First-principles data

Ru-Ni-Cu-Al compound RuNiCu₂Al₄ (Amm2), neutral vacancy on the ruthenium sublattice, supercell size: 32 atoms, reference: pure elements
functional: PBEsol
formation energy: 1.5 eV